Calculated properties

Mo(110), with half a layer of O in threefold hollows (2×1), after adsorbing 10.7 Cl per nm², removal of one surface atom as MoO2Cl2(g), 1.12 nm² cell by rev-vdW-DF2//r²SCAN+rVV10 (remark: not checked against measurements; a rebuilt layer, which a real surface needn't reach; an upper bound) => lowest-energy removal cost among the sites examined, any ligands taken off the surface 2.78 eV
initially bare 4H-SiC(11-20) slab + 14.9 H nm⁻², removal of one surface atom as SiH4(g), 1.07 nm² cell by RPBE//r²SCAN+rVV10 (remark: not checked against measurements; an upper bound) => lowest-energy removal cost among the sites examined, any ligands taken off the surface 6.11 eV
initially adsorbate-free hexagonal La2O3(0001) bearing 1.7 adsorbed HBr per nm², removal of one surface atom as H2O(g), 1.20 nm² cell by r²SCAN+rVV10 (remark: not checked against measurements; an upper bound) => lowest-energy removal cost among the sites examined, any ligands taken off the surface 1.58 eV
hydroxylated monoclinic ZrO2(001), with 7.5 bridging OH per nm², after adsorbing 7.5 HF per nm², removal of one surface atom as ZrF4(g), 1.07 nm² cell by r²SCAN+rVV10 (remark: not checked against measurements; a rebuilt layer, which a real surface needn't reach; an upper bound) => lowest-energy removal cost among the sites examined, any ligands taken off the surface 5.84 eV
AlN (10-10) surface, bare before adsorption, with 13.0 × 10¹⁴ F atoms/cm² adsorbed, removal of one surface atom as AlF3(g), 0.93 nm² cell by r²SCAN+rVV10 (remark: not checked against measurements; a rebuilt layer, which a real surface needn't reach; an upper bound; not fully relaxed) => lowest-energy removal cost among the sites examined, any ligands taken off the surface 4.04 eV
HF-covered InP(110) (8.2 HF/nm², initially bare), removal of one surface atom as PF3(g), 1.47 nm² cell by HSE06//r²SCAN+rVV10 (remark: not checked against measurements; a rebuilt layer, which a real surface needn't reach; an upper bound) => lowest-energy removal cost among the sites examined, any ligands taken off the surface 1.87 eV
partially Br-substituted Ge(110):H (one H per top Ge atom, 2.2 H nm⁻² exchanged for Br), removal of one surface atom as GeBr2(g), 1.36 nm² cell by RPBE//r²SCAN+rVV10 (remark: not checked against measurements; an upper bound) => lowest-energy removal cost among the sites examined, any ligands taken off the surface 2.28 eV